Simulation summary

formula  symmetry  functional  ΔEf [eV per atom]
LuZnSn2  P4/nmm  r2SCAN meta-GGA  -0.39
In4BPAs4  Imm2  DFT (PBEsol)  0.03